Calculated properties

Ga atom inserted into amorphous Si2N2O, q = +1, midgap Fermi level, mean over the most stable site in each supercell / PBEsol on r2SCAN geometries (remark: not checked against measurements; a learned potential made the glass; the guest binds to a flaw of the glass in some cells) / solution energy (against bulk Ga) 1.04 eV / solution energy (against a free Ga atom) -2.02 eV
CO adsorbed on β-Si3N4(0001) with 6.0 NH2 and 6.0 NH per nm², coverage 0.67 per nm², intact / r2SCAN+rVV10 (remark: at best metastable, as a reacted form is lower in r2SCAN+rVV10) / shortest nonbonded distance from adsorbate C to surface N 3.14 Å / largest change in C-O bond length on adsorption 0.002 Å
reaction AlCpCl2* → AlCpCl* + Cl* on Al-terminated θ-CuAl2(001) / r2SCAN+rVV10//rev-vdW-DF2 (remark: the same calculation in rev-vdW-DF2 missed its lab check; the saddle has no imaginary mode on a rigid slab) / activation barrier from the adsorbed reactant 0.28 eV / energy of the transition state relative to the gas-phase reactant -1.32 eV
CHOH adsorbed on Si-terminated tetragonal WSi2(112) / rev-vdW-DF2 (remark: the surface itself rearranges) / net Bader charge on the adsorbate -1.07 e / work function change on adsorption (one adsorbate per 1.24 nm²) 0.03 eV / highest harmonic wavenumber of the adsorbate 3436 cm-1
Mo adatom on a pseudomorphic monolayer of Ag on Mo(110) / transition-state theory on PBEsol with r2SCAN+rVV10's prefactor (remark: not checked against measurements; the clean slab's structure differs between functionals; the added element's arrangement is assumed) / rate per path of hopping in the easiest direction (25 °C) 5.5e+07 s⁻¹ / rate per path of hopping in the easiest direction (100 °C) 4.4e+08 s⁻¹ / rate per path of hopping in the easiest direction (250 °C) 4.7e+09 s⁻¹ / rate per path of hopping in the easiest direction (400 °C) 1.7e+10 s⁻¹
Cl-for-O substitution in amorphous Ga-Zn oxide with 1 Ga to every 2 Zn, O site with original O–Zn bond lengths of 1.90, 1.92, 1.95 and 2.04 Å, EF at the CBM, referenced to ½Cl2 and ½O2 / DD-PBE0 (remark: a learned potential made the glass; not checked against measurements; one site in one model) / formation energy (charge -1) 2.15 eV
amorphous In-Ga-Zn oxide (In:Ga:Zn = 1:3:6), O atom (neighbours Ga at 1.84 Å (which has 4 O), Zn at 2.00 Å (4 O), Zn at 2.03 Å (4 O), Zn at 2.04 Å (5 O)), defect-free, quenched sample 1, 1 eV broadening, energy scale calibrated to ZnO's measured peak / r2SCAN with a full core hole (remark: not checked against measurements; a learned potential made the glass) / peak cross-section of the O K-edge absorption (the only peak) 1.31 Mb
amorphous ternary oxide containing indium and gallium in a mole ratio of 1 to 1, In atom (bonded to 6 O; 2.88 Å from the defect) at interstitial H (charge +1; as a hydroxyl; nearest metals In at 2.7 Å, In at 2.7 Å, Ga at 2.8 Å, In at 2.8 Å and In at 2.9 Å) / HSE06 on r2SCAN geometries (remark: such values missed their lab check, which had only other elements; a learned potential made the glass; includes a lasting rearrangement of the glass) / quadrupole coupling C_Q of ¹¹⁵In -187 MHz
amorphous oxide with a metal composition of In:Ga:Zn = 3:1:2, In atom (neighbours O at 2.05, 2.11, 2.18 and 2.28 Å; nearest metal Zn at 2.91 Å; 2.23 Å from the defect) at an O vacancy (charge +1; the missing O was bonded to 2 In and 1 Ga; nearest metals Ga at 1.7 Å, In at 2.2 Å, In at 2.4 Å, Ga at 3.2 Å and Zn at 3.4 Å) / DFT (r2SCAN) (remark: a learned potential made the glass; it may ionize in a larger cell; this form is never the stable one in HSE06) / net s spin on the atom (in its PAW sphere) 0.028 electrons / net p spin on the atom (in its PAW sphere) 0.035 electrons / net d spin on the atom (in its PAW sphere) 0.019 electrons
gas-phase dissociative ionization e⁻ + AlMe(OSiMe3) → AlMe⁺ + OSiMe3 + 2 e⁻ / CCSD(T)//ωB97X-D3(BJ) (remark: not checked against measurements) / thermochemical threshold energy at 0 K 12.12 eV
otherwise Cl-covered Ge(001)-2×1, reaction Cl* + H* → HCl(g) (recombinative desorption) at the two atoms of one dimer (Ge-Cl and Ge-H), 2.56 nm² cell / r2SCAN+rVV10 / zero-point correction to the activation barrier -0.08 eV / zero-point correction to the reaction energy (to the separated products) -0.06 eV
diamond cubic Si (Fd-3m), interstitial N next to interstitial O, charge -1, atom: O with 2 Si at 1.64 to 1.65 Å, part of the defect / HSE06 ΔSCF on r2SCAN geometries (remark: such values missed their lab check; one k-point can split like atoms by about 0.3 eV) / core-level O 1s binding-energy shift (relative to interstitial O at charge 0) 0.07 eV